Computed values

Task: estimate the DFT-HSE06 result for orthorhombic C$_2$TiW (space group Amm2, no. 38) (remark: doubtful: it includes the strain energy of another functional's geometry).
Answer: formation energy -0.20 eV per atom

Task: estimate the DFT-HSE06 result for cubic Pd$_7$Zn (space group Fm-3m, no. 225) (at the lattice parameters of Au$_7$Zn).
Answer: electronic density of states near the Fermi level (within about 0.2 eV) 1.262 states/eV per atom

Q: What does SCAN give for cubic AuBiPt$_6$ (space group Fm-3m, no. 225)?
A: The V/N is 16.2 A^3/atom.

Q: What does DFT-HSE06 give for CrMo2Os6Si3 (space group Immm)?
A: The V/N is 13.5 A^3/atom.

Task: estimate the DFT-r2SCAN result for CoGaS (space group Pmn21) (on the lattice of IrGaS) (remark: without LO-TO splitting).
Answer: maximum zone-center phonon frequency (no LO-TO splitting) 360 cm^-1

Q: What does r2SCAN+rVV10 give for orthorhombic Hf$_2$Sn (space group Cmmm, no. 65)?
A: The formation energy is -0.36 eV per atom.

Q: What does DFT-r2SCAN give for PdAg3 (space group Pm-3m)?
A: The a-axis length is 4.049 angstrom, the crystal density is 10.76 g cm⁻³ and the average nearest-neighbor distance is 2.863 angstrom.

Task: estimate the HSEsol result for trigonal Fe$_2$Ga$_3$ (space group P-3m1, no. 164).
Answer: V/N 14.8 A^3/atom

Q: What does SOGGA give for trigonal LaP$_2$Pt$_2$Sr (space group P-3m1, no. 164)?
A: The electronic density of states near the Fermi level (within about 0.2 eV) is 0.228 states/eV per atom.

Q: What does PET-OMat-S (machine-learned potential) give for Ba2N2Cl (space group C2/c)?
A: The V/N is 24.6 A^3/atom.

Q: What does DFT-PBEsol give for trigonal Cl$_6$CrCsNa (space group P312, no. 149) (at the lattice parameters of CsNaMoCl$_6$)?
A: The magnetic moment per atom is 0.22 μ_B/atom.

Q: What does DFT-HSE06 give for cubic Au$_5$Sc (space group F-43m, no. 216)?
A: The formation energy is -0.29 eV per atom.

Task: estimate the PET-OMAD-S (machine-learned potential) result for monoclinic AsNNbTa (space group Pc, no. 7).
Answer: V/N 15.9 A^3/atom

Q: What does DFT-HSE06 give for rhombohedral NiTi$_2$V$_3$ (space group R-3m, no. 166)?
A: The formation energy is -0.10 eV per atom.

Q: What does HSE06+D3(BJ) give for trigonal AsP (space group P-3m1, no. 164) (2 GPa)?
A: The electronic density of states near the Fermi level (within about 0.2 eV) is 0.153 states/eV per atom and the average electron speed at the Fermi level is 8.686 10⁵ m/s.

Task: estimate the rVV10 result for monoclinic InPS$_3$ (space group C2/m, no. 12).
Answer: formation energy -0.27 eV per atom

Task: estimate the MACE-MPA-0 (machine-learned potential) result for cubic CrMo$_2$W (space group F-43m, no. 216) (under biaxial strain of -1.5% in the (001) plane).
Answer: V/N 14.5 A^3/atom

Q: What does DFT-r2SCAN give for orthorhombic FH$_3$K$_2$Mg (space group Immm, no. 71) (remark: without LO-TO splitting)?
A: The maximum zone-center phonon frequency (no LO-TO splitting) is 1225 cm^-1.

Task: estimate the DFT-PBEsol result for tetragonal CSi$_{11}$ (space group P-4m2, no. 115) (remark: without LO-TO splitting).
Answer: maximum zone-center phonon frequency (no LO-TO splitting) 548 cm^-1

Q: What does DFT (LDA) give for monoclinic Ag$_2$La$_2$S$_5$SeSr$_2$ (space group Cm, no. 8) (remark: doubtful: it includes the strain energy of another functional's geometry)?
A: The formation energy is -1.67 eV per atom.

Task: estimate the MACE-MPA-0 (machine-learned potential) result for rhombohedral As$_2$CdO$_6$Pb (space group R3, no. 146).
Answer: V/N 17.8 A^3/atom

Q: What does DFT-PBEsol give for orthorhombic CsNi$_2$O$_4$Rb$_3$ (space group Amm2, no. 38)?
A: The min. optical phonon freq. at Γ (imag. as negative) is 44.94 cm^-1.

Q: What does DFT-PBEsol give for cubic Au$_3$NbTe$_4$ (space group P-43m, no. 215) (remark: without LO-TO splitting)?
A: The maximum zone-center phonon frequency (no LO-TO splitting) is 225 cm^-1.

Q: What does BEEF-vdW give for orthorhombic Nb$_5$Pt$_3$ (space group Cmmm, no. 65)?
A: The formation energy is -0.44 eV per atom.

Q: What does DFT-PBEsol give for tetragonal CoLaMnP$_2$ (space group I-4m2, no. 119) (at the lattice parameters of SrMnCoP$_2$) (remark: without LO-TO splitting)?
A: The maximum zone-center phonon frequency (no LO-TO splitting) is 429 cm^-1.

Q: What does DFT-PBEsol give for trigonal AuCoIn$_3$ (space group P3m1, no. 156) (9 GPa)?
A: The ρ$_{ph}$(300 K) in the ab plane is 7.164 micro-ohm cm, the phonon-induced electrical resistivity in the c direction at 300 K is 14.38 micro-ohm cm, the total EPC strength λ is 0.131 and the electronic MFP λ$_e$ (T = 300 K) is 22.11 nm.

Q: What does DFT-PBEsol give for tetragonal Ge$_2$LaNbO$_8$ (space group I-4, no. 82)?
A: The m$_e$* is 1.42 m0.

Task: estimate the DFT (LDA) result for In2AlGaS4 (space group Cm, #8).
Answer: theoretical direct gap E$_g$,dir 1.581 eV

Q: What does PET-OMAD-S (machine-learned potential) give for tetragonal AgAl$_2$CuTe$_4$ (space group I-4, no. 82)?
A: The V/N is 28.5 A^3/atom.

Task: estimate the DFT-r2SCAN result for rhombohedral BaCa$_2$O$_6$Se (space group R-3, no. 148).
Answer: a-axis length 5.980 angstrom, c-axis lattice parameter 13.79 angstrom, crystal density 4.578 g cm⁻³, average nearest-neighbor distance 2.002 angstrom, shortest Se–neighbor distance in the first coordination shell 1.818 angstrom and longest Se bond length in the first coordination shell 1.818 angstrom

Q: What does r2SCAN-L give for cubic MgNi$_2$Zr (space group Fm-3m, no. 225)?
A: The formation energy is -0.33 eV per atom.

Q: What does DFT-PBEsol give for monoclinic Al$_2$O$_5$SrZn (space group C2, no. 5)?
A: The harmonic mean of the directional hole effective masses is 2.089 m0, the Voigt–Reuss–Hill shear modulus is 30.02 GPa, the Young's modulus E in the Hill approximation is 82.19 GPa, the VRH Poisson's ratio is 0.369 and the isotropic aggregate V$_P$ is 5.742 km s⁻¹.